Task: estimate the r²SCAN result for a defect pair of Mg incorporated on the Si sublattice and a native C interstitial in 4H-SiC (P63mc) (k configuration on the Si sublattice, M(q = 0) = 0 μ_B, M(q = -1) = 1 μ_B) (remark: such energies were too low in their lab check).
Answer: photon energy of vertical emission on electron capture at charge 0, if radiative 0.44 eV, vertical optical ionization energy, electron to the conduction band, initial charge state -1 1.78 eV, vertical emission energy for radiative capture of a hole by the defect in charge state -1 0.83 eV and vertical optical transition energy for hole ionization at q = 0 2.17 eV

Q: What does HISS give for a Be-vacancy complex in cubic diamond (C) (μ_tot(q = -1) = 1 μB, μ_tot(q = -2) = 2 μB) (remark: such values missed their lab check)?
A: The photon energy of vertical emission on electron capture at charge -1, if radiative is 2.86 eV, the vertical optical ionization energy, electron to the conduction band, initial charge state -2 is 3.26 eV, the vertical emission energy for radiative capture of a hole by the defect in charge state -2 is 2.76 eV and the vertical optical transition energy for hole ionization at q = -1 is 3.16 eV.

Q: What does DD-r2SCAN give for a defect pair of Mg incorporated on the Hf sublattice and a vacant O site in HfZrO4 (Pc) (O position, neighbour shell 2 Hf + 1 Zr averaging 2.11 Å, spin moment 1 μB at q = +1, 0 μB at q = 0) (remark: one charge is never the lowest (negative U); such values missed their lab check)?
A: The photon energy of vertical emission on electron capture at charge +1, if radiative is 3.72 eV.

Q: What does HISS give for a vacancy of Ge next to interstitial Li in diamond-cubic Ge (Fd-3m) (net spin 2 μB at charge -1 and 1 μB at charge -2) (remark: the spin is unsure; such values missed their lab check)?
A: The photon energy of vertical emission on electron capture at charge -1, if radiative is 0.33 eV and the vertical optical transition energy for hole ionization at q = -1 is 0.73 eV.

Task: estimate the HSE06 result for C incorporated on the O sublattice in alpha-Al2O3 (R-3c) (μ_tot(q = +2) = 0 μB, μ_tot(q = +1) = 1 μB) (remark: it has rearranged away from the named sites; a lower electronic state was found; one charge is never the lowest (negative U); such energies were too low in their lab check).
Answer: photon energy of vertical emission on electron capture at charge +2, if radiative 0.82 eV, vertical optical ionization energy, electron to the conduction band, initial charge state +1 7.51 eV, vertical emission energy for radiative capture of a hole by the defect in charge state +1 0.60 eV and vertical optical transition energy for hole ionization at q = +2 7.30 eV

Task: estimate the HSE06 result for the W interstitial in zincblende GaAs (F-43m) (μ_tot(q = +2) = 2 μB, μ_tot(q = +1) = 1 μB) (remark: such energies were too low in their lab check).
Answer: photon energy of vertical emission on electron capture at charge +2, if radiative 0.70 eV, vertical optical ionization energy, electron to the conduction band, initial charge state +1 1.05 eV, vertical emission energy for radiative capture of a hole by the defect in charge state +1 0.30 eV and vertical optical transition energy for hole ionization at q = +2 0.65 eV

Task: estimate the HSE06 result for a defect pair of a vacant Ga site and the F interstitial in hexagonal GaN (μ_tot(q = -1) = 1 μB, μ_tot(q = -2) = 0 μB) (remark: such energies were too low in their lab check).
Answer: photon energy of vertical emission on electron capture at charge -1, if radiative 0.58 eV, vertical optical ionization energy, electron to the conduction band, initial charge state -2 1.83 eV, vertical emission energy for radiative capture of a hole by the defect in charge state -2 1.39 eV and vertical optical transition energy for hole ionization at q = -1 2.63 eV

Task: estimate the DD-r2SCAN result for a defect pair of W incorporated on the Hf sublattice and the H interstitial in m-HfO2 (μ_tot(q = 0) = 1 μB, μ_tot(q = -1) = 2 μB) (remark: such values missed their lab check).
Answer: photon energy of vertical emission on electron capture at charge 0, if radiative 0.27 eV and vertical optical ionization energy, electron to the conduction band, initial charge state -1 2.95 eV

Q: What does r²SCAN give for Pt incorporated on the Ti sublattice in rutile TiO2 (μ_tot(q = +1) = 1 μB, μ_tot(q = 0) = 0 μB) (remark: depends on the cell's size; such energies were too low in their lab check)?
A: The photon energy of vertical emission on electron capture at charge +1, if radiative is 1.41 eV.

Q: What does HISS give for Ni incorporated on the Hf sublattice in zircon-type HfSiO4 (μ_tot(q = 0) = 2 μB, μ_tot(q = -1) = 3 μB) (remark: such values missed their lab check)?
A: The photon energy of vertical emission on electron capture at charge 0, if radiative is 0.82 eV, the vertical optical ionization energy, electron to the conduction band, initial charge state -1 is 8.02 eV, the vertical emission energy for radiative capture of a hole by the defect in charge state -1 is 0.19 eV and the vertical optical transition energy for hole ionization at q = 0 is 7.39 eV.

Q: What does DD-r2SCAN give for La on Zr's site in monoclinic ZrO2 (P21/c) (net spin 1 μB at charge 0 and 0 μB at charge -1) (remark: the same atoms are lower as another defect; such values missed their lab check)?
A: The photon energy of vertical emission on electron capture at charge 0, if radiative is 3.25 eV.

Task: estimate the DD-r2SCAN result for a native O interstitial in B4 ZnO (μ_tot(q = +1) = 1 μB, μ_tot(q = 0) = 0 μB) (remark: such values missed their lab check).
Answer: photon energy of vertical emission on electron capture at charge +1, if radiative 0.93 eV and vertical optical transition energy for hole ionization at q = +1 2.42 eV

Task: estimate the DD-r2SCAN result for Re incorporated on the Ga sublattice in β-Ga2O3 (C2/m) (6-fold O-coordinated Ga site, mean distance 2.00 Å, total magnetic moment 2 μB for q = +2 and 3 μB for q = +1) (remark: the host also self-traps holes; such values missed their lab check).
Answer: vertical emission energy for radiative capture of a hole by the defect in charge state +1 1.21 eV and vertical optical transition energy for hole ionization at q = +2 3.32 eV

Task: estimate the r²SCAN result for N incorporated on the O sublattice in cubic Y2O3 (Ia-3) (total magnetic moment 1 μB for q = +4 and 2 μB for q = +3, metastable configuration at q = +3) (remark: it has rearranged away from the named sites; one charge is never the lowest (negative U); a lower electronic state was found; the host also self-traps holes; such energies were too low in their lab check).
Answer: vertical emission energy for radiative capture of a hole by the defect in charge state +3 1.09 eV and vertical optical transition energy for hole ionization at q = +4 3.10 eV

Task: estimate the DD-r2SCAN result for Ti incorporated on the W sublattice in 2H-WSe2 (μ_tot(q = 0) = 0 μB, μ_tot(q = -1) = 1 μB) (remark: the spin is unsure; such values missed their lab check).
Answer: photon energy of vertical emission on electron capture at charge 0, if radiative 1.22 eV, vertical optical ionization energy, electron to the conduction band, initial charge state -1 1.23 eV, vertical emission energy for radiative capture of a hole by the defect in charge state -1 0.21 eV and vertical optical transition energy for hole ionization at q = 0 0.23 eV

Q: What does HISS give for W incorporated on the Al sublattice in w-AlN (μ_tot(q = 0) = 3 μB, μ_tot(q = -1) = 4 μB) (remark: the spin is unsure; such values missed their lab check)?
A: The photon energy of vertical emission on electron capture at charge 0, if radiative is 0.82 eV, the vertical optical ionization energy, electron to the conduction band, initial charge state -1 is 2.51 eV, the vertical emission energy for radiative capture of a hole by the defect in charge state -1 is 4.11 eV and the vertical optical transition energy for hole ionization at q = 0 is 5.80 eV.

Q: What does DD-r2SCAN give for a defect pair of C incorporated on the N sublattice and a vacant N site in β-Si3N4 (first N site 3-coordinate by Si, mean 1.73 Å, second N site 3-coordinate by Si, mean 1.74 Å, spin-only moments 1 μB (charge -1) and 0 μB (charge -2), charge -2 in a higher-lying local minimum) (remark: the pair isn't bound at some charges; such values missed their lab check)?
A: The photon energy of vertical emission on electron capture at charge -1, if radiative is 1.21 eV, the vertical optical ionization energy, electron to the conduction band, initial charge state -2 is 3.58 eV, the vertical emission energy for radiative capture of a hole by the defect in charge state -2 is 3.37 eV and the vertical optical transition energy for hole ionization at q = -1 is 5.74 eV.

Task: estimate the r²SCAN result for N on O's site next to interstitial H in bixbyite In2O3 (Ia-3) (net spin 1 μB at charge +3 and 0 μB at charge +2, in a metastable form at charge +3) (remark: it has rearranged away from the named sites; one charge is never the lowest (negative U); the pair isn't bound at some charges; one charge would lose its carrier to a band; such energies were too low in their lab check).
Answer: photon energy of vertical emission on electron capture at charge +3, if radiative 0.59 eV

Q: What does r²SCAN give for Co incorporated on the La sublattice in hexagonal La2O3 (μ_tot(q = +3) = 5 μB, μ_tot(q = +2) = 6 μB) (remark: the same atoms are lower as another defect; may be a broken-symmetry spin state; the spin is unsure; one charge would lose its carrier to a band; such energies were too low in their lab check)?
A: The photon energy of vertical emission on electron capture at charge +3, if radiative is 3.58 eV.

Task: estimate the DD-r2SCAN result for Ti incorporated on the Mg sublattice in rocksalt MgO (μ_tot(q = +1) = 1 μB, μ_tot(q = 0) = 2 μB) (remark: such values missed their lab check).
Answer: photon energy of vertical emission on electron capture at charge +1, if radiative 1.33 eV, vertical optical ionization energy, electron to the conduction band, initial charge state 0 4.11 eV, vertical emission energy for radiative capture of a hole by the defect in charge state 0 4.51 eV and vertical optical transition energy for hole ionization at q = +1 7.29 eV

Task: estimate the HISS result for a defect pair of As on a lattice site and Zn on a lattice site in c-Si (μ_tot(q = 0) = 1 μB, μ_tot(q = -1) = 0 μB) (remark: such values missed their lab check).
Answer: photon energy of vertical emission on electron capture at charge 0, if radiative 0.75 eV, vertical optical ionization energy, electron to the conduction band, initial charge state -1 1.12 eV, vertical emission energy for radiative capture of a hole by the defect in charge state -1 0.30 eV and vertical optical transition energy for hole ionization at q = 0 0.67 eV

Q: What does r²SCAN give for a defect pair of Ge incorporated on the Si sublattice and the H interstitial in α-quartz SiO2 (P3221) (μ_tot(q = 0) = 1 μB, μ_tot(q = -1) = 0 μB) (remark: it has rearranged away from the named sites; one charge is never the lowest (negative U); such energies were too low in their lab check)?
A: The photon energy of vertical emission on electron capture at charge 0, if radiative is 1.18 eV, the vertical optical ionization energy, electron to the conduction band, initial charge state -1 is 4.45 eV, the vertical emission energy for radiative capture of a hole by the defect in charge state -1 is 2.15 eV and the vertical optical transition energy for hole ionization at q = 0 is 5.43 eV.

Q: What does r²SCAN give for Ag incorporated on the In sublattice in ZB InP (μ_tot(q = 0) = 2 μB, μ_tot(q = -1) = 1 μB) (remark: such energies were too low in their lab check)?
A: The photon energy of vertical emission on electron capture at charge 0, if radiative is 0.69 eV, the vertical optical ionization energy, electron to the conduction band, initial charge state -1 is 0.85 eV, the vertical emission energy for radiative capture of a hole by the defect in charge state -1 is 0.18 eV and the vertical optical transition energy for hole ionization at q = 0 is 0.34 eV.

Q: What does HISS give for an As-on-Ga antisite in CuAu-I ordered InGaAs2 (P-4m2) (μ_tot(q = +1) = 1 μB, μ_tot(q = 0) = 0 μB) (remark: such values missed their lab check)?
A: The photon energy of vertical emission on electron capture at charge +1, if radiative is 0.06 eV, the vertical optical ionization energy, electron to the conduction band, initial charge state 0 is 0.33 eV, the vertical emission energy for radiative capture of a hole by the defect in charge state 0 is 0.61 eV and the vertical optical transition energy for hole ionization at q = +1 is 0.88 eV.